Calculated properties

[r2SCAN+D3(BJ)-ATM] Ba4SrAu [P21/m], Ga substituting for Au, 1 in 4 (remark: doubtful: the cells may be in different spin or electronic states, so their differences needn't come from the stated change): substitution energy = 0.15 eV
[PBEsol] Zr8C4N3O [R-3m, no. 166], neutral Zr vacancy defect (next to 3 C and 3 N), cell size N_atoms = 32: density of states within about 0.4 eV of the Fermi level = 0.236 states/eV per atom